According to r2SCAN+D3(BJ), a (100)-oriented surface of silver copper tin selenide (Ag2CuSnSe4) in I-4, No. 82 (11.7-Å-thick slab) has an ionization potential of 5.24 eV.
At the r2SCAN+SOC level, the (001) surface of KSmF$_4$ in Pnma (7.7 Å film) shows a net moment of 0.83 μB per atom.
At the HSE06 hybrid DFT level, the (100) surface of MgAl$_2$GeN$_4$ in I$\bar{4}$2m (9.0 Å film) shows an ionization potential of 6.62 eV.
At the HSE06 hybrid DFT level, a neutral iridium vacancy ($\mathrm{V_{Ir}}$) (site 2 of 5) in CrIr$_5$ in Amm2 (36-atom cell, Cr-rich) (remark: doubtful: it includes the strain energy of another functional's geometry) shows a defect formation energy of 2.19 eV.
At the DFT-LDA level, K2MnI5Cl in I4mm shows a largest spin moment on one atom of 3.147 μB.
According to DFT-LDA, TiIrO$_4$ in I4$_1$md has a computed band gap of 0.00 eV.
According to r2SCAN meta-GGA, Nb substituting for Cu in Cu2Al3 in P-3m1 (1 in 18) has a density of states within about 0.4 eV of the Fermi level of 0.258 states/eV per atom.
According to r2SCAN meta-GGA, SrTe$_3$ in P$\bar{4}$2$_1$m has a computed smallest direct gap of 1.210 eV.
At the DFT (PBEsol) level, the (010) surface of La2ZnSi in P21/m (8.2 Å film) shows a work function of 2.74 eV.
At the DFT (PBEsol) level, NiSnSb in Pmn2$_1$ shows a bulk modulus of 92 GPa.
According to optB88-vdW, a sheet of AuBi$_2$F$_{12}$ in P$\bar{1}$ (2 layers) (remark: doubtful: the cells may differ in a second way, such as a distortion that only some of them made, so their differences needn't come from the stated change) has a density of states within about 0.2 eV of the Fermi level of 0.246 states/eV per atom.
According to DFT (PBEsol), a (100) film of GaSb (about 14 Å thick, with As for the outermost Sb) has a mean distance to the nearest neighbour of 2.665 Å, a height between the outermost atoms of 10.02 Å and a distance from a replaced site to the nearest atom of the rest of the film of 2.535 Å.